AlGa2ScN4 [No. 65] / DFT (PBEsol) / theoretical E_g^dir 0.506 eV
CaAuGe [P63/mmc] / GAM (remark: doubtful: it relaxed to a cell whose proportions differ from the given one's by over 8%) / density of states within about 0.2 eV of the Fermi energy 0.444 states/eV per atom
Zr2ScZn [No. 99] / MS0 / ΔH_f -0.2 eV/atom
carbon subsulfide [No. 64], under an applied pressure of 0.5 GPa / HSE06+D3 / lattice parameter along the a axis 6.347 angstrom / unit-cell parameter b 5.202 angstrom / cell length c 13.09 angstrom / density 1.539 g/cm^3 / mean nearest-neighbour (NN) spacing 1.380 angstrom / shortest S nearest-neighbour distance 1.542 angstrom